DFT results

crystal, space group, case, functional, remark, result
NbPt6Sn, P4/mmm, "neutral Sn vacancy, 32-atom cell", r2SCAN+SOC, -, density of states within about 0.4 eV of the Fermi level 0.433 states/eV per atom
Ti3Co2Ga3, "P31m, trigonal", "neutral V_{Co}, 24-atom host supercell", vdW-DF2, -, density of states within about 0.4 eV of the Fermi level 0.694 states/eV per atom
PtPd3, "P-6m2, hexagonal", "Ir_{Pt}, substitution level 1/9", HSE12s, -, density of states within about 0.4 eV of the Fermi level 1.248 states/eV per atom
Ni13Cu3, "Amm2, orthorhombic", -, DFT (PBEsol), -, density of states within about 0.4 eV of the Fermi level 1.423 states/eV per atom; spin polarisation near the Fermi level -56.11 %; largest spin moment on one atom 0.606 μB
ZrTi2C3, I4/mmm, "B substituting for C (next to 2 Ti and 4 Zr), 1 in 15", BEEF-vdW, -, density of states within about 0.4 eV of the Fermi level 0.177 states/eV per atom
Hf2TaGe6, C222, -, optPBE-vdW, -, density of states within about 0.4 eV of the Fermi level 0.310 states/eV per atom
MnFeGa, "I4mm, tetragonal", -, hybrid DFT (HSE06), doubtful: it relaxed to a cell whose proportions differ from the given one's by over 8%, density of states within about 0.4 eV of the Fermi level 0.422 states/eV per atom; spin polarisation near the Fermi level -51.04 %; largest spin moment on one atom 4.058 μB
Ta2CSeTe, "P3m1, trigonal", -, r2SCAN+D3(BJ), -, density of states within about 0.4 eV of the Fermi level 0.209 states/eV per atom
Ba3YNb2O9, "P-3m1, trigonal", "neutral V_{Nb}, 30-atom host supercell", DFT (r2SCAN), -, density of states within about 0.4 eV of the Fermi level 0.705 states/eV per atom
ScHfAg, Pnma, -, WC, -, density of states within about 0.4 eV of the Fermi level 1.036 states/eV per atom
La2CoCuO6, R-3, -, DFT (r2SCAN), doubtful, density of states within about 0.4 eV of the Fermi level 0.166 states/eV per atom; spin polarisation near the Fermi level -36.99 %; largest spin moment on one atom 2.661 μB
IrCuZn6, "Pmm2, orthorhombic", -, HSE12, -, density of states within about 0.4 eV of the Fermi level 0.223 states/eV per atom
MgSc2Ru4Al, P4/mmm, "Si substituting for Al, 1 in 4", AM05, -, density of states within about 0.4 eV of the Fermi level 0.987 states/eV per atom
RhNiAl2, P4/mmm, "Pt substituting for Rh (next to 8 Al and 6 Ni), 8.33% Pt", DFT (r2SCAN), -, density of states within about 0.4 eV of the Fermi level 0.480 states/eV per atom
Sc5Pd2Au, I4/mcm, "neutral Pd-on-Sc antisite (12-fold site), 32-atom cell", DFT (PBEsol), -, density of states within about 0.4 eV of the Fermi level 1.086 states/eV per atom
Ti6Ir7Al16, "Fm-3m, cubic", -, SOGGA, doubtful, density of states within about 0.4 eV of the Fermi level 0.540 states/eV per atom